| compound | system | functional | remark | result |
|---|---|---|---|---|
| free-standing (100) slab of tetragonal (P42/nmc) HfO2 with 8 cation layers | 1 O removed from each face of the 37 Å² slab cell with 2 F added for each one, indexed using cell edges of 3.6, 3.6 and 5.2 Å | r2SCAN+rVV10 | not checked against measurements; it may have no barrier to the lower form; only metastable; the k-mesh can miss a band edge | E_vac − E_VBM at the surface with the higher E_vac 8.96 eV; IE (lower-E_vac face) 8.33 eV; electron affinity referenced to the higher of the slab's two vacuum levels 4.26 eV; electron affinity of the surface with the lower vacuum level 3.63 eV; calculated band gap (counting any surface states) 4.70 eV |
| isolated slab with 8 metal-atom layers built from bulk ferroelectric Pca21 Hf0.5Zr0.5O2 in the (001) orientation | polar axis: c, ordering: alternate Hf/Zr planes, positive face: F⁻ added, negative face: O → F, count on each face: 1 per 26 Å² cell | HSE06 on r2SCAN+rVV10 geometries | not checked against measurements; the k-mesh can miss a band edge | IE (positive polar face) 7.41 eV; ionisation energy I of the surface with negative bound charge 8.10 eV; E_ea (positively polarised face) 2.27 eV; EA of the negatively polarized surface 2.96 eV; calculated band gap (counting any surface states) 5.14 eV |
| free-standing cubic (P-43m) ZrO2(111) slab with 5 cation layers | at -3% biaxial strain, bare, held to its symmetry | r2SCAN+rVV10 | not checked against measurements; keeps its phase only while its symmetry is held; the k-mesh can miss a band edge | IE (positive polar face) 6.96 eV; ionisation energy I of the surface with negative bound charge 7.45 eV; E_ea (positively polarised face) 2.74 eV; EA of the negatively polarized surface 3.24 eV; calculated band gap (counting any surface states) 4.22 eV |
| 6-cation-layer unsupported (112) slab of anatase TiO2 (space group I41/amd) | 2 N substituted for 3 O, 1× per 29 Å² surface cell on each side | HSE06 on r2SCAN+rVV10 geometries | this method missed its lab check; the k-mesh can miss a band edge | mean bulk-based ionization potential (IP) of the top and bottom surfaces 7.79 eV |